First-principles data

We ran the study of doping limits (r²SCAN, against HSE06's band edges) on BaO$_{3}$ (Aea2) and found that its p-type doping limit relative to the valence band maximum is -0.41 eV.